First-principles data

Formula	Symmetry	System	Theory	DOS near E$_F$ (about ±0.4 eV) [states/eV per atom]
RuCu$_3$Al$_8$	No. 21	$\mathrm{V_{Cu}}^{×}$ (site 3 of 3), cell size N$_{atoms}$ = 36	r2SCAN	0.391